cubic Li<sub>2</sub>Se(111)/cubic InP(111)A, coincidence cell 3 by r²SCAN+rVV10 -> work of separation 0.789 J/m², shortest distance across 2.48 Å, interface dipole -1.23 eV
hcp Er(10-11)/orthorhombic Ca<sub>3</sub>VN<sub>3</sub>(001) by r²SCAN+rVV10 -> shortest distance across 2.30 Å, interface dipole 0.729 eV
SnSe(100) [Pnma] grown on perovskite LaLuO<sub>3</sub>(111) by r²SCAN+rVV10 with HSE06 band edges -> valence offset (film less substrate) 2.43 eV, conduction offset (film less substrate) -3.15 eV
Fm-3m Al(111) on Pnma SrCaSi(001) by r²SCAN+rVV10 (remark: this method failed a lab check: work of separation) -> work of separation 1.25 J/m²